First-principles data

Crystal  System  Theory  Remark  Result
amorphous HfO2 with 6.7 OH per nm²  reaction [C2H5O]* + MoCl5 → Cl* + [C2H5O]MoCl4 at a full inhibitor layer of ethanol (bound by EtOH + OH* → C2H5O* + H2O; 5.9 per nm²), less one molecule per cell,, 1.19 nm² cell, gas at 10 Pa  transition-state theory on rev-vdW-DF2//r²SCAN+rVV10  not checked against measurements; a structure isn't fully relaxed; from a constrained structure, not a true saddle; in the adsorbed product the ligand only bridges to the surface; its electronic state is in doubt; one patch of a glass that a learned potential made; the separated products may be too high; the top may be a constrained point on the way into the layer; with estimated vibrations  log10(net TOF / s⁻¹) at 250 °C, without competing reactions -2.8; log10(net TOF / s⁻¹) at 400 °C, without competing reactions -2.7; log10(net TOF / s⁻¹) at 550 °C, without competing reactions -2.5
bare (0001) face of ruthenium  reaction [C2H5O]* + RuCp2 → C5H5* + [C2H5O]Ru(C5H5) (RuCp2 = bis(cyclopentadienyl)ruthenium) at a full inhibitor layer of ethanol (bound by EtOH → C2H5O* + ½ H2; 5.7 per nm²), A = 1.57 nm², P = 10 Pa  transition-state theory on r²SCAN+rVV10  not checked against measurements; a lower path may exist; from a constrained structure, not a true saddle; with estimated vibrations  log10(net TOF / s⁻¹) at 150 °C, without competing reactions -34.9; log10(net TOF / s⁻¹) at 250 °C, without competing reactions -28.3; log10(net TOF / s⁻¹) at 350 °C, without competing reactions -23.8
amorphous Al2O3 with 7.2 OH per nm²  reaction [C4H4N]* + MoO2Cl2 → Cl* + [C4H4N]MoO2Cl at a full inhibitor layer of pyrrole (bound by pyrrole + OH* → C4H4N* + H2O; 2.7 per nm²), less one molecule per cell,, 1.11 nm² cell, gas at 10 Pa  transition-state theory on optB88-vdW//r²SCAN+rVV10  not checked against measurements; from a constrained structure, not a true saddle; one patch of a glass that a learned potential made; the slab has a lower form; with estimated vibrations  log10(net TOF / s⁻¹) at 250 °C, without competing reactions -1.6; log10(net TOF / s⁻¹) at 400 °C, without competing reactions -1.3; log10(net TOF / s⁻¹) at 550 °C, without competing reactions -1.1
hydroxylated monoclinic ZrO2(-111) facet bearing 4.5 bridging OH groups per square nanometer  reaction O-H* + Ru(tmm)(CO)3 → O-Ru(CO)3(tmm·H)* (Ru(tmm)(CO)3 = tricarbonyl(trimethylenemethane)ruthenium) at a full inhibitor layer of butanal (bound by butanal + H* → C4H9O*; 3.0 per nm²), less one molecule per cell,, A = 1.33 nm², P = 10 Pa  transition-state theory on ωB97M-V//r²SCAN+rVV10  not checked against measurements; from a constrained structure, not a true saddle; the product can fall back, so it assumes a further step that takes 1 s; the true top may be higher; with estimated vibrations  log10(net TOF / s⁻¹) at 150 °C, without competing reactions -6.3; log10(net TOF / s⁻¹) at 250 °C, without competing reactions -7.7; log10(net TOF / s⁻¹) at 350 °C, without competing reactions -8.6